First-principles data

Task: estimate the r2SCAN+D3(BJ) result for CuS2C2O6F6 (P-1).
Answer: formation energy per atom -1.45 eV atom⁻¹

Q: What does r2SCAN meta-GGA give for BaCaN4 (C2)?
A: The minimum first-shell distance around Ba is 2.600 angstrom and the longest Ba–neighbour distance in the first coordination sphere is 3.001 angstrom.

Q: What does DFT (PBEsol) give for Ca3CdO4 (R-3m)?
A: The m_h* (harmonic average over directions) is 0.804 m_e.

Q: What does DFT (PBEsol) give for Zn7HgSe7Te (P3m1)?
A: The V/N is 23.9 Å³ per atom.

Q: What does r2SCAN meta-GGA give for Ca4La4Sb3As (Amm2)?
A: The N(E) within ~0.4 eV of E_F is 0.571 states/eV per atom.

Task: estimate the r2SCAN+rVV10 result for ZrSnSe4 (P2/m).
Answer: computed electronic band gap 0.00 eV

Task: estimate the DFT (PBEsol) result for WMn2GaB4 (Pmmm).
Answer: total magnetic moment per atom 0.29 μB per atom

Task: estimate the DFT-LDA result for ZrIr2Si2 (I4/mmm).
Answer: formation energy per atom -0.95 eV atom⁻¹